Calculated properties

Within r2SCAN meta-GGA, K2MgCrF6 (space group I4/mmm) (remark: doubtful: it includes the strain energy of another functional's geometry) is found to have a mixing enthalpy with respect to C2/m KCrF3 and C2/m KMgF3 of 10.67 meV atom⁻¹.